Ru(cyclo[CH2CHCHCHCHCH])(CO)3 adsorbed on Ru(10-11) was studied in rev-vdW-DF2 (remark: some starts fell apart, so it may be short-lived), where its C–H bond length in the adsorbate equals 1.15 Å and its maximum C-O bond length within the adsorbate equals 1.31 Å.